First-principles data

crystal	space group	case	method	remark	result
PbCaSb₄O₁₂	P3̄1m	-2% strain applied along the [11̄00] axis	DFT-PBEsol	-	energy relative to the unstrained cell 2.934 meV/atom; uniaxial stress, positive in tension -3.343 GPa
SiGe	Cm	ε_biax = -1.6% in the (010) plane	DFT-PBE	-	energy relative to the unstrained cell 6.323 meV/atom; mean in-plane stress, positive in tension -2.895 GPa
cadmium diarsenide	I4₁22	+3% (001) biaxial strain, out-of-plane dimension fixed	DFT-PBEsol	-	energy relative to the unstrained cell 11.26 meV/atom; mean in-plane stress, positive in tension 2.369 GPa
B2 PdIn	-	-1% strain applied along the [110] axis	MACE-MPA-0 (machine-learned potential)	-	energy relative to the unstrained cell 0.334 meV/atom; uniaxial stress, positive in tension -0.595 GPa
SnSi₂	I4̄m2	ε_biax = -2.25% in the (001) plane	DFT-PBEsol	-	energy relative to the unstrained cell 9.726 meV/atom; mean in-plane stress, positive in tension -2.910 GPa
gallium(III) antimonide	-	+3% uniaxial deformation along [111], cell otherwise fixed	MACE-MPA-0 (machine-learned potential)	-	energy relative to the unstrained cell 7.813 meV/atom; uniaxial stress, positive in tension 2.740 GPa
RuFe₂Ni	P4/mmm	+3% uniaxial deformation along [001], cell otherwise fixed	DFT-PBEsol	doubtful	energy relative to the unstrained cell 9.769 meV/atom
HfTiS2Se2	-	sheet, +1.5% uniaxial strain along a shortest lattice vector, other dimensions held	DFT-PBEsol	-	energy relative to the unstrained cell 1.536 meV/atom; uniaxial stress, positive in tension 1.050 N/m
hexagonal lanthanum oxysulphide	P3̄m1	ε_biax = +0.75% in the (0001) plane	RPBE	-	energy relative to the unstrained cell 1.052 meV/atom; mean in-plane stress, positive in tension 1.109 GPa
L21 TiFe₂Sn	-	ε_biax = -1.5% in the (001) plane	DFT-PBEsol	-	energy relative to the unstrained cell 7.954 meV/atom; mean in-plane stress, positive in tension -6.192 GPa; mean Fermi velocity 1.868 10⁵ m/s
GeSi₇	R3m	ε_biax = +1% in the (0001) plane	CHGNet 0.3.0 (machine-learned potential)	-	energy relative to the unstrained cell 1.326 meV/atom; mean in-plane stress, positive in tension 0.984 GPa
SnSi₄Ge₅	Imm2	ε_biax = +2% in the (001) plane	DFT-r2SCAN	-	energy relative to the unstrained cell 7.670 meV/atom; mean in-plane stress, positive in tension 2.749 GPa